Computed values

Li2AuSn [F-43m], r2SCAN structure by HSE06 + Boltzmann transport with a constant mean free path (remark: not checked against measurements) → orbital MR (B ⊥ I, Bλ = 100 T nm, three-axis average) 0.65 %, orbital MR (B ⊥ I, Bλ = 1000 T nm, three-axis average) 22 %, orbital Δρ/ρ (B ∥ I, three-axis average, Bℓ = 100 T nm) 0.66 %, orbital Δρ/ρ (B ∥ I, three-axis average, Bℓ = 1000 T nm) 18 %
Hg3Li [P63/mmc, #194], r²SCAN geometry by r2SCAN + Boltzmann transport with a constant mean free path (remark: not checked against measurements) → orbital MR (B ⊥ I, Bλ = 100 T nm, three-axis average) 2.6 %, orbital MR (B ⊥ I, Bλ = 1000 T nm, three-axis average) 55 %, orbital Δρ/ρ (B ∥ I, three-axis average, Bℓ = 100 T nm) 1.0 %, orbital Δρ/ρ (B ∥ I, three-axis average, Bℓ = 1000 T nm) 18 %
RhLi4H4 [I4/m, #87], r²SCAN geometry by HSE06 + Boltzmann transport with a constant mean free path (remark: not checked against measurements) → orbital MR (B ⊥ I, Bλ = 100 T nm, three-axis average) 0.25 %, orbital MR (B ⊥ I, Bλ = 1000 T nm, three-axis average) 11 %, orbital Δρ/ρ (B ∥ I, three-axis average, Bℓ = 100 T nm) 0.13 %, orbital Δρ/ρ (B ∥ I, three-axis average, Bℓ = 1000 T nm) 6.1 %
CsCl-type FeTi, r²SCAN geometry by LAK + Boltzmann transport with a constant mean free path (remark: not checked against measurements) → orbital MR (B ⊥ I, Bλ = 100 T nm, three-axis average) 0.57 %, orbital MR (B ⊥ I, Bλ = 1000 T nm, three-axis average) 43 %, orbital Δρ/ρ (B ∥ I, three-axis average, Bℓ = 100 T nm) 0.032 %, orbital Δρ/ρ (B ∥ I, three-axis average, Bℓ = 1000 T nm) 0.57 %
Zn17Y2 [R-3m, #166], r²SCAN geometry by r2SCAN + Boltzmann transport with a constant mean free path (remark: not checked against measurements) → orbital MR (B ⊥ I, Bλ = 100 T nm, three-axis average) 4.5 %, orbital MR (B ⊥ I, Bλ = 1000 T nm, three-axis average) 97 %, orbital Δρ/ρ (B ∥ I, three-axis average, Bℓ = 100 T nm) 2.5 %, orbital Δρ/ρ (B ∥ I, three-axis average, Bℓ = 1000 T nm) 31 %
half-Heusler CuMgSb, r²SCAN geometry by r2SCAN + Boltzmann transport with a constant mean free path (remark: not checked against measurements) → orbital MR (B ⊥ I, Bλ = 100 T nm, three-axis average) 2.6 %, orbital MR (B ⊥ I, Bλ = 1000 T nm, three-axis average) 100 %, orbital Δρ/ρ (B ∥ I, three-axis average, Bℓ = 100 T nm) 1.6 %, orbital Δρ/ρ (B ∥ I, three-axis average, Bℓ = 1000 T nm) 24 %
Pb2Au [I4/mcm, #140], r²SCAN geometry by r2SCAN + spin-orbit coupling + Boltzmann transport with a constant mean free path (remark: not checked against measurements) → orbital MR (B ⊥ I, Bλ = 100 T nm, three-axis average) 1.6 %, orbital MR (B ⊥ I, Bλ = 1000 T nm, three-axis average) 45 %, orbital Δρ/ρ (B ∥ I, three-axis average, Bℓ = 100 T nm) 0.98 %, orbital Δρ/ρ (B ∥ I, three-axis average, Bℓ = 1000 T nm) 25 %
LiAu3Sn4 [P63mc], r2SCAN structure by r2SCAN + spin-orbit coupling + Boltzmann transport with a constant mean free path (remark: not checked against measurements) → orbital MR (B ⊥ I, Bλ = 100 T nm, three-axis average) 4.4 %, orbital MR (B ⊥ I, Bλ = 1000 T nm, three-axis average) 95 %, orbital Δρ/ρ (B ∥ I, three-axis average, Bℓ = 100 T nm) 0.80 %, orbital Δρ/ρ (B ∥ I, three-axis average, Bℓ = 1000 T nm) 9.8 %
B32 TlNa, r²SCAN geometry by PBEsol + Boltzmann transport with a constant mean free path (remark: not checked against measurements; the lattice has imaginary phonons at 295 K in one or more functionals) → orbital MR (B ⊥ I, Bλ = 100 T nm, three-axis average) 3.0 %, orbital MR (B ⊥ I, Bλ = 1000 T nm, three-axis average) 84 %, orbital Δρ/ρ (B ∥ I, three-axis average, Bℓ = 100 T nm) 1.9 %, orbital Δρ/ρ (B ∥ I, three-axis average, Bℓ = 1000 T nm) 38 %
CuZr5Sb3 [P63/mcm, #193], r²SCAN geometry by r2SCAN + Boltzmann transport with a constant mean free path (remark: not checked against measurements) → orbital MR (B ⊥ I, Bλ = 100 T nm, three-axis average) 3.1 %, orbital MR (B ⊥ I, Bλ = 1000 T nm, three-axis average) 61 %, orbital Δρ/ρ (B ∥ I, three-axis average, Bℓ = 100 T nm) 1.6 %, orbital Δρ/ρ (B ∥ I, three-axis average, Bℓ = 1000 T nm) 24 %
NiTaAs [Pnma, #62], r²SCAN meta-GGA geometry, axes labelled c, a, b from longest to shortest by PBEsol + Boltzmann transport with a constant mean free path (remark: not checked against measurements) → orbital MR (B ⊥ I, Bλ = 100 T nm, three-axis average) 8.1 %, orbital MR (B ⊥ I, Bλ = 1000 T nm, three-axis average) 210 %, orbital Δρ/ρ (B ∥ I, three-axis average, Bℓ = 100 T nm) 4.2 %, orbital Δρ/ρ (B ∥ I, three-axis average, Bℓ = 1000 T nm) 51 %
Hg19Cs5 [I4/m, #87], r²SCAN geometry by PBEsol + Boltzmann transport with a constant mean free path (remark: not checked against measurements) → orbital MR (B ⊥ I, Bλ = 100 T nm, three-axis average) 6.2 %, orbital MR (B ⊥ I, Bλ = 1000 T nm, three-axis average) 94 %, orbital Δρ/ρ (B ∥ I, three-axis average, Bℓ = 100 T nm) 2.4 %, orbital Δρ/ρ (B ∥ I, three-axis average, Bℓ = 1000 T nm) 27 %